## Li2ZrF6 [P-31m]
r²SCAN+D3(BJ) results
heat of formation: -3.71 eV/atom

## In4GaAs3Sb2 [#160], at 3 GPa
PET-OMat-S (machine-learned potential) results
volume per atom: 29.4 Å3/atom

## Ta4TiC2N3 [#156]
PBEsol+DMFT results
theoretical bandgap: 0.00 eV

## Ta2WTi3 [#38]
LAK results
DOS within ~0.2 eV of EF: 1.205 states/eV per atom